Computed values

| Compound | Space group | Case | Method | Lattice parameter a [Å] | Lattice parameter c [Å] | Doped-site bond distance d_avg, averaged over the 4 nearest neighbours [Å] | ΔV_atom/V_atom [%] |
|---|---|---|---|---|---|---|---|
| trigonal InAl2As2Sb | No. 156 | Se atom occupying a Sb lattice site, 11.1% Se doping | r2SCAN | 4.196 | 10.41 | 2.663 | -0.809 |